Computed values

crystal, symmetry, method, result
GdZnSbO, P4/nmm, r2SCAN shifted to the HSE06 gap, long-wavelength limit of the optical refractive index n∞ 3.28; ε∞ 10.8; optical constant n at 589 nm 3.73; Δn(λ → ∞) 0.106; birefringence value (Δn) at λ = 589 nm 0.112; optical absorption edge at 1 μm⁻¹ (direct transitions only) 1.77 eV
LuAc2SbO7, Imma, r2SCAN shifted to the HSE06 gap, long-wavelength limit of the optical refractive index n∞ 1.94; ε∞ 3.77; optical constant n at 589 nm 1.97; Δn(λ → ∞) 0.002; birefringence value (Δn) at λ = 589 nm 0.002; reciprocal dispersive power 44
Sr2BiSbS5, Cmc2_1, r2SCAN shifted to the HSE06 gap + SOC, long-wavelength limit of the optical refractive index n∞ 3.19; ε∞ 10.2; optical constant n at 589 nm 3.41; Δn(λ → ∞) 0.309; birefringence value (Δn) at λ = 589 nm 0.589; optical absorption edge at 1 μm⁻¹ (direct transitions only) 1.08 eV
Cs2GaF5, P4/mmm, r2SCAN shifted to the HSE06 gap, long-wavelength limit of the optical refractive index n∞ 1.44; ε∞ 2.08; optical constant n at 589 nm 1.45; Δn(λ → ∞) 0.004; birefringence value (Δn) at λ = 589 nm 0.005; reciprocal dispersive power 89